DFT results

Crystal  Space group  System  Theory  Remark  Result
Nb<sub>6</sub>Ag<sub>3</sub>Hg  Amm2  -  HSE  -  calculated E<sub>gap</sub> 0.0 eV
Ba<sub>6</sub>Sn<sub>3</sub>AlIn<sub>2</sub>  Cm  -  PET-OMat-S (machine-learned potential)  -  VRH shear modulus G 6.82 GPa; polycrystalline Young's modulus (Hill) 17.78 GPa; max. Γ phonon freq. (computed cell) 236.0 cm^-1; mixing enthalpy with respect to R3m Ba<sub>2</sub>SnAl and R3m Ba<sub>2</sub>SnIn 1.345 meV per atom; ν (Hill average) 0.303; longitudinal wave velocity of the polycrystalline aggregate 2.359 km/s
Ti<sub>5</sub>Ni<sub>7</sub>(10-10) slab  P-3m1  8.2 Å slab  HISS  -  density of electronic states g(E) within roughly 0.2 eV on either side of the Fermi level 0.583 states/eV per atom
YCuOSe(1 0 0) slab  P4/nmm  5.8 Å slab  HSE  -  average nearest-neighbor distance ⟨d<sub>NN</sub>⟩ 2.259 angstrom; film thickness t from the outermost nuclear positions 4.315 angstrom; min. internuclear distance 2.110 angstrom
Pd<sub>2</sub>AuZn<sub>6</sub>(10-10) slab  P-62m  19.1 Å slab  TM  -  density of electronic states g(E) within roughly 0.2 eV on either side of the Fermi level 0.343 states/eV per atom
Ga<sub>3</sub>PAs<sub>2</sub>  Pm  neutral phosphorus self-interstitial, 24 atoms per supercell, pure elements as reference  r²SCAN  -  formation enthalpy 3.6 eV
InSbTe2  P21/m  -  r2SCAN+rVV10  -  lowest optical phonon frequency at Γ (imaginary shown as negative) 14.68 cm^-1
La<sub>3</sub>Cu<sub>2</sub>Sn<sub>2</sub>(1 0 0) slab  Immm  10.9 Å slab  MACE-MPA-0 (machine-learned potential)  -  specific surface energy 0.9 J/m2
ordered HfSb<sub>0.25</sub>As<sub>0.5</sub>P<sub>0.25</sub>  P-6m2  lead dopant on an antimony site, 1 out of 4  optB88-vdW  -  density of electronic states g(E) within roughly 0.4 eV on either side of the Fermi level 0.333 states/eV per atom
YSc2PtGa3Ge2  Amm2  (010) surface, 11.9 Å film  r2SCAN+SOC  doubtful: it includes the strain energy of another functional's geometry  specific surface energy 0.9 J/m2
PtBiSb(0 0 1) slab  P2<sub>1</sub>3  6.6 Å slab  GAM  -  workfunction 4.2 eV
Ti<sub>2</sub>Mo(0 0 1) slab  I4/mmm  9.4 Å slab  HSE  -  workfunction 3.4 eV
Hf<sub>3</sub>Mo<sub>2</sub>Pd  Cmmm  -  MACE-MPA-0 (machine-learned potential)  without LO-TO splitting  maximum zone-center phonon frequency (no LO-TO splitting) 152 cm^-1
SnAs  I4mm  neutral As-on-Sn antisite, 32-atom cell, Sn-rich  optB86b-vdW  doubtful: it includes the strain energy of another functional's geometry  formation enthalpy 0.7 eV
ordered Ge<sub>0.2</sub>Si<sub>0.8</sub>(0 0 1) slab  I4<sub>1</sub>/amd  d<sub>slab</sub> = 6.8 Å, hydrogen termination  GGA-PBEsol  -  ionization energy 5.2 eV
Ga<sub>6</sub>PAs<sub>5</sub>  Pm  tin dopant on a gallium site (site 3 of 6), 1 out of 12  r²SCAN  -  lattice constant a 6.992 angstrom; unit-cell edge length b 4.038 angstrom; lattice parameter c 9.853 angstrom; average distance from the dopant site to its 4 nearest neighbors 2.603 angstrom; change in average atomic volume 3.915 %
Ga<sub>2</sub>SiS  I-42d  indium dopant on a gallium site, 1 out of 20  HSE  -  calculated maximum gap around the Fermi energy 2.077 eV; calculated energy gap between occupied and unoccupied states 2.077 eV
In<sub>5</sub>GaSe<sub>3</sub>S<sub>3</sub>  Cm  sheet, 1 monolayer  rVV10  -  electron effective mass 0.20 m_0
PuCu2Si2  I4/mmm  (100) surface, 7.9 Å film  LDA  not the ground state; doubtful: it includes the strain energy of another functional's geometry  specific surface energy 2.0 J/m2
CsO<sub>3</sub>(0 0 1) slab  P2<sub>1</sub>/c  3.9 Å slab  GGA-PBEsol  -  specific surface energy 0.1 J/m2
Mg<sub>6</sub>SeS<sub>2</sub>Te<sub>3</sub>  P31m  -  GGA-PBEsol  -  polycrystalline transverse sound velocity 2.015 km/s; Debye characteristic temperature from elastic data 221.9 K
YNi<sub>2</sub>SiP(1 0 0) slab  I4mm  7.7 Å slab  HSE  -  calculated E<sub>gap</sub> 0.0 eV
Pd5Se4  P21/c  I substituting for Se (site 1 of 2), 1 in 16  HISS  -  density of electronic states g(E) within roughly 0.4 eV on either side of the Fermi level 0.318 states/eV per atom
IrNiCu<sub>2</sub>  P4mm  -  r²SCAN  -  volume per atom 12 Å³/atom